## SrGeSe3 (C2/m, #12), (0 0 1)-oriented surface, 4.7 Å slab
DFT (r2SCAN) results
surface energy σ: 0.15 J/m^2

## MgPtPdAl (F-43m, #216), (1 1 0)-oriented surface, 8.7 Å slab
r2SCAN+SOC results
remark: doubtful: it includes the strain energy of another functional's geometry
surface energy σ: 1.25 J/m^2

## Fe2CoB2 (P4/mbm), (101) surface, 7.6 Å film
BEEF-vdW results
remark: doubtful: it includes the strain energy of another functional's geometry
surface energy σ: 2.94 J/m^2

## Ti2MoSb (P4/mmm), (110) surface, 12.0 Å film
DFT-PBEsol results
surface energy σ: 1.43 J/m^2

## VCr (Cmmm, #65), (0 1 0)-oriented surface, 6.2 Å slab
DFT (r2SCAN) results
surface energy σ: 3.07 J/m^2

## strontium metatantalate (C2/m, #12), (0 1 0)-oriented surface, 3.9 Å slab
r2SCAN+rVV10 results
surface energy σ: 0.99 J/m^2

## TaCoNiAl (F-43m, #216), (1 1 0)-oriented surface, 4.2 Å slab
hybrid DFT (HSE06) results
remark: doubtful: it includes the strain energy of another functional's geometry
surface energy σ: 2.15 J/m^2

## HfAgZn (P-6m2, #187), (11-20)-oriented surface, 6.8 Å slab
DFT (r2SCAN) results
surface energy σ: 1.66 J/m^2

## YFeAl4 (Pmma), (001) surface, 6.7 Å film
DFT-PBEsol results
surface energy σ: 1.52 J/m^2

## PbSb2O6-type manganese(II) antimonate, (11-20)-oriented surface, 5.2 Å slab
DFT (r2SCAN) results
remark: doubtful: the cell's symmetry or starting geometry may have kept it from a lower structure
surface energy σ: 1.53 J/m^2

## BeHfSi (P63/mmc), (11-20) surface, 9.2 Å film
DFT (r2SCAN) results
surface energy σ: 2.43 J/m^2

## Zr3Mn2Au (P4/mmm, #123), (1 1 0)-oriented surface, 4.5 Å slab
DFT (r2SCAN) results
surface energy σ: 1.76 J/m^2

## strontium molybdate(VI) (Cmcm, #63), (1 0 0)-oriented surface, 3.8 Å slab
HSE12 results
remark: doubtful: it includes the strain energy of another functional's geometry
surface energy σ: 0.29 J/m^2

## palladium monoselenide (P42/mmc, #131), (1 0 1)-oriented surface, 9.5 Å slab
hybrid DFT (HSE06) results
remark: doubtful: it includes the strain energy of another functional's geometry
surface energy σ: 0.57 J/m^2

## ordered Cd0.2Hg0.4Zn0.4Te (C2, #5), (1 0 0)-oriented surface, 15.0 Å slab
AM05 results
remark: doubtful: it includes the strain energy of another functional's geometry
surface energy σ: 0.46 J/m^2

## Sc4InGeC2 (P-6m2, #187), (11-20)-oriented surface, 4.9 Å slab
DFT (LDA) results
remark: doubtful: it includes the strain energy of another functional's geometry
surface energy σ: 1.68 J/m^2